Computed values

NaRhSe2 in R-3m, (11-20) surface, 9.4 Å film | DFT (r2SCAN) | average nearest-neighbor distance: 2.569 Å | film thickness measured between the outermost atomic centers: 7.872 Å | shortest nearest-neighbor distance: 2.373 Å
Sr2TiO3F2 in P4/nmm, (100) surface, 7.5 Å film | hybrid DFT (HSE06) | average nearest-neighbor distance: 2.113 Å | film thickness measured between the outermost atomic centers: 8.668 Å | shortest nearest-neighbor distance: 1.698 Å